DFT results

- α-germanium telluride, -1.6% (10-10) biaxial strain: DFT (PBEsol) (remark: doubtful: a label or description may not fit the structure that was computed) lattice thermal conductivity perpendicular to the c axis at 300 K 4.146 W/m-K, lattice thermal conductivity κ$_{L}$ along c at 300 K 4.831 W/m-K; vs experiment: GeTe (rhombohedral, R3m): thermal conductivity = 8 W/(m K) (300 K, total, p-type with high carrier concentration), thermal conductivity = 3.37 W/(m K) (polycrystal, 7.8e+20 carriers per cm³, 298 K, lattice part)
- orthorhombic As$_{4}$La$_{2}$Ni$_{3}$Pd in C222: PET-OMat-S (machine-learned potential) (remark: doubtful: the cell and its end members may not have kept one structure) formation energy referenced to the I4/mmm phases of LaNi$_{2}$As$_{2}$ and LaPd$_{2}$As$_{2}$ 14.89 meV per atom
- HfPd3Zn2 in P4/mmm: r2SCAN+D3(BJ) formation energy -0.61 eV atom⁻¹
- trigonal Ga$_{3}$InP$_{2}$Sb$_{2}$ in P3m1, +1.5% (0001) biaxial strain: r2SCAN+SOC average volume per atom 26.5 Å3/atom
- KLaSn2O6 in Imm2: GW (G₀W₀@PBEsol) calculated direct band gap 3.397 eV
- monoclinic As$_{4}$Ga$_{4}$InSb in Cm: DFT (PBEsol) average volume per atom 24.8 Å3/atom
- Sn2GeSi in R3m, +3% biaxial strain in the (0001) plane: DFT (PBEsol) average volume per atom 28.9 Å3/atom
- LaOBr in P4/nmm, at 1.5 GPa: r2SCAN meta-GGA (remark: without LO-TO splitting) highest Γ-point phonon frequency 453 1/cm
- Fe2Co3Pd in P4mm: DFT (PBEsol) formation energy 0.06 eV atom⁻¹
- monoclinic Pb$_{3}$SSe$_{2}$ in C2/m: PET-OMat-S (machine-learned potential) average volume per atom 29.0 Å3/atom
- orthorhombic MgPb$_{2}$S$_{3}$ in Immm: TASK effective mass of electrons 0.30 m0
- tetragonal ordered In$_{0.5}$Al$_{0.5}$Sb in P-4m2, +0.8% (001) biaxial strain: HSE06 hybrid DFT (remark: without LO-TO splitting) highest Γ-point phonon frequency 322 1/cm
- orthorhombic ordered Hg$_{0.5}$Zn$_{0.5}$Se in Pmn2$_{1}$: evGW@r2SCAN calculated band-gap energy 0.63 eV
- triclinic Cl$_{2}$GaI in P-1, under 1 GPa pressure: HSE06+D3 (remark: without LO-TO splitting) highest Γ-point phonon frequency 422 1/cm
- Pb2Cd2S3Te in Pm, +1.5% uniaxial strain along [010]: DFT-LDA average volume per atom 28.3 Å3/atom
- tetragonal Sb$_{2}$ScSi$_{2}$Zr in P4mm: r2SCAN+SOC calculated band-gap energy 0.00 eV
- tetragonal AlGaN$_{3}$Sc in I4mm, under 5 GPa pressure: r2SCAN meta-GGA (remark: without LO-TO splitting) highest Γ-point phonon frequency 758 1/cm
- V6Mo in R-3, +3% biaxial strain in the (0001) plane: r2SCAN meta-GGA cell parameter a 11.53 angstrom, lattice constant c 2.515 angstrom, ρ 6.913 g cm⁻³, average nearest-neighbor distance ⟨d$_{NN}$⟩ 2.515 angstrom, minimum first-shell distance around V 2.515 angstrom, d$_{max}$ from V to its first coordination shell 3.062 angstrom
- monoclinic Al$_{4}$As$_{2}$NP in Pm: DFT-LDA (remark: doubtful: it includes the strain energy of another functional's geometry) formation energy -0.62 eV atom⁻¹
- Zn2STe in P3m1: r2SCAN meta-GGA calculated direct band gap 0.744 eV
- AgSb2 in P-3m1, on the lattice of CdSb2: MS2 DOS within ~0.2 eV of E$_{F}$ 0.464 states/eV per atom, mean carrier speed at the Fermi energy 8.448 10⁵ m/s
- TaNi5 in Cmmm, -0.75% biaxial strain in the (001) plane: PET-OMat-S (machine-learned potential) strain-induced change in total energy 1.148 meV per atom, average in-plane stress (tensile positive) -2.115 GPa
- cubic AuInSc in F-43m: r2SCAN meta-GGA elastic stiffness c44 23.29 GPa, Poisson's ratio (Hill) 0.378, longitudinal sound velocity v$_{l}$ (polycrystalline) 3.801 km/s, transverse acoustic velocity v$_{T}$ in polycrystalline form 1.682 km/s, θ$_{D}$ from the mean sound velocity 198.9 K
- hexagonal manganese disilicide in P6$_{4}$22: DFT-LDA magnetization M 0.31 μ_B/atom